{"compound": "RuTiAs", "space_group": "No. 189", "method": "DFT (r2SCAN)", "nearest neighbours (Ru–As) [Å]": 2.45, "nearest neighbours (Ti–As) [Å]": 2.68}
{"compound": "Cu₂RhBa₂", "space_group": "No. 166", "method": "r2SCAN+rVV10", "electrons per atom (filled shells, Ba 5p)": 6.0, "band centre from the Fermi level (filled shells, Ba 5p) [eV]": -14.40, "electrons per atom (filled shells, Rh 4d)": 8.8, "band centre from the Fermi level (filled shells, Rh 4d) [eV]": -2.11, "electrons per atom (filled shells, Cu 3d)": 9.8, "band centre from the Fermi level (filled shells, Cu 3d) [eV]": -3.19}
{"compound": "Ga₃PdSr₃Ge₂", "space_group": "No. 189", "method": "DFT (r2SCAN)", "volume [Å³ per atom]": 23.0}
{"compound": "Pd6Au5Ga", "space_group": "Immm", "method": "DFT (r2SCAN)", "permittivity at 633 nm (ε1)": -8.7, "permittivity at 633 nm (ε2)": 18}